hybrid DFT (HSE06) run on AgHgAlTe₃ (space group No. 8) finished: average distance from the Hg site to its 4 nearest neighbors = 2.836 Å
hybrid DFT (HSE06) run on HgZn3TeSe3 (space group Pm) finished: average distance from the Hg site to its 4 nearest neighbors = 2.689 Å